crystal  space group  system  functional  remark  result
tetragonal Al₃Ru₂  I4/mmm  Fe diffusion by exchange with a vacancy, occupying the Al lattice site, associated with a missing Al atom  PBEsol on r2SCAN geometries  not checked against measurements  solute-vacancy binding energy (positive if they attract) 0.15 eV
Si on Al's site near the interface of amorphous Al2O3 on amorphous SiO2  -  1.7 Å into the amorphous Al2O3 from interface 2, at a site bonded to 4 O  TASK  one site in one model; a metastable level in HSE06; includes a wider rearrangement of the stack; not converged with the cell's size; the same calculation in HSE06 missed its lab check  transition level above valence band of amorphous Al2O3 (+1/0) 4.86 eV
hydroxylated monoclinic HfO2(-111), with 2.3 terminal OH and 2.3 bridging OH per nm²  -  surface O atom (bonded to H and Hf, and to Hf of the adsorbate; 0.2 Å above the adsorbate-free surface's top heavy atom) beside intact adsorbed Hf(OtBu)4, coverage 0.57 per nm²  r2SCAN ΔSCF on r2SCAN+rVV10 geometries  its lab check passed, but had no case like this  core-level O 1s binding energy (from the vacuum level of the adsorbate-free surface, calibrated to one measured line) 536.80 eV; core-level O 1s binding-energy shift (relative to the substrate's own line) 1.60 eV; initial-state part of the O 1s shift (relative to the substrate's own line) 0.60 eV; final-state (screening) part of the O 1s shift (relative to the substrate's own line) 1.00 eV
GaAl3P4  P-43m  Zr on Ga's site, an ordered alloy  DD-RSH-CAM  less sure for a partly filled d or f shell; this method missed its lab check  transition level above valence band (+1/0) 1.79 eV; transition level below conduction band (+1/0) 0.67 eV
S substituting for Ir at the Σ5 (310)[001] symmetric tilt grain boundary in CsCl-type IrAl  -  substituting for Ir 1.3 Å from the boundary plane, one solute atom per 0.85 nm²  DFT (r2SCAN)  not checked against measurements; the solute relaxes over 1 Å off that site  segregation energy from a substitutional site in bulk IrAl (negative if bound) -1.75 eV
structural model 2 of SiO₂ on (001)-oriented Si  -  interstitial H (charge +1; 0.3 Å into the Si from the interface; nearest its centre are H at 0.0 Å, Si at 1.7 Å and Si at 1.7 Å) in a stack  PBEsol on HSE06 geometries  atoms' shifts narrowly missed their lab check; one small model of the interface  initial-state O 1s binding-energy shift caused by the defect (one atom 3.8 Å from the defect's centre) 0.41 eV
bare β-Si3N4(10-10)  -  surface N atom (bonded to 2 Si, and to C of the adsorbate; level with the adsorbate-free surface's top heavy atom; one of 2 alike) beside intact adsorbed CO, coverage 0.76 per nm²  HSE06 ΔSCF on r2SCAN+rVV10 geometries  its lab check passed, but had no case like this; a bond of the surface opens  core-level N 1s binding energy (from the vacuum level of the adsorbate-free surface, calibrated to one measured line) 403.86 eV; core-level N 1s binding-energy shift (relative to the substrate's own line) 0.28 eV
*CH₃C(CH₂)N decomposition to *CH₃CN + *CH₂ over the Si-terminated (111) facet of CoSi₂ already covered by 5.4 N adatoms per nm²  -  in-plane cell area 1.12 nm²  r2SCAN+rVV10//rev-vdW-DF2  the same calculation in rev-vdW-DF2 missed its lab check on clean surfaces' barriers; the surface itself rearranges; the layer has a lower arrangement that the search missed; the barrier may be too high, as the path starts above the reactants' lowest state; may include a further rebuilding of the surface; the layer is metastable  activation barrier from the adsorbed reactant 2.91 eV
gas-phase ion-pair formation e⁻ + Cu(nacnac)(PF3) → Cu(nacnac)⁺ + PF3⁻ + e⁻  -  nacnac: N,N'-dimethyl-2,4-pentanediiminato  B2GP-PLYP-D3(BJ)//ωB97X-D3(BJ)  not checked against measurements; spin-contaminated  thermochemical threshold energy at 0 K 8.65 eV
SiMe3(NMe2) adsorbed on α-quartz SiO2(10-10) with 7.6 vicinal silanols per nm²  -  coverage 0.76 per nm², reacted: SiC5H16N (with H from the surface, unbound)  ωB97M-V//r2SCAN+rVV10  the same calculation in r2SCAN+rVV10 missed its lab check; other products may be lower  reactive adsorption energy from the gas (negative if exothermic) -0.96 eV
amorphous SiBCN containing 8 atomic percent hydrogen (modeled as Si₂₈B₂₄N₅₄C₈H₁₀)  -  reaction B-C + HBr → B-Br + H-C of one molecule with one B-C bond, single bond of length 1.63 Å chosen for a low saddle-point energy, nearest neighbours 2 N and 1 C for the attacked B, 3 B and 1 Si for the leaving C, angles to the bond at the latter 99°, 117° and 120°  PBE0-D3(BJ) on r2SCAN+rVV10 geometries  the same calculation in r2SCAN+rVV10 missed its lab check on reaction energies; the glass is a bond-switching model; this glass's gap and easiest reactions may be those of defects; the molecule splits at another bond first  reaction energy (from the free gas and the empty glass, negative if favourable) 0.63 eV
reaction H₂O₂ + In(OH)₂(OInCl₂(H₂O))(H₂O) → InCl₂(OOH)(H₂O) + In(OH)₃(H₂O) in water  -  un-ionized molecules at 1 M in pure water, without explicit solvation  DLPNO-CCSD(T)/CBS//B3LYP-D4 plus ωB97M-V/SMD solvation  checked against only a few measurements  Gibbs energy of reaction at 25 °C 48.7 kJ/mol